Q: What does r2SCAN+rVV10 give for Na3Sc2TiTe6 [C2/m]?
A: The E_form is -1.26 eV/atom.

Task: estimate the DFT-HSE06 result for zirconium selenite [P3̄m1].
Answer: calculated band-gap energy 5.41 eV

Q: What does r2SCAN+rVV10 give for the thallium mercury technetium chloride Tl₂HgTcCl₈ [P1̄]?
A: The ΔE to next VB (same spin) is 0.03 eV.

Task: estimate the r2SCAN+rVV10 shifted to the HSE06 gap result for Y₂GeSe₄ [Fd3̄m].
Answer: α_dir(589 nm) 31 per μm and ideal solar cell efficiency for a 0.5 μm thick absorber with direct absorption only 29.7 %